BEEF-vdW predicts that a neutral As monovacancy (site 1 of 2) in Al₃PAsSb in P3m1 (48-atom supercell, elemental reference states) (remark: doubtful) has an E_form of 3.86 eV.
MACE-MPA-0 (machine-learned potential) gives a neutral Cr monovacancy in MnCrNb₂ in P4/mmm (32-atom supercell, elemental reference states) an E_form of 1.51 eV.
r²SCAN predicts that a neutral Se monovacancy (site 2 of 2) in ordered CdS₀.₅Se₀.₅ in I2₁2₁2₁ (32-atom supercell, elemental reference states) has an E_form of 3.11 eV.
GGA-PBEsol gives a neutral C monovacancy in Hf₆C in P3̄1m (28-atom cell, C-rich growth conditions) an E_form of 1.73 eV.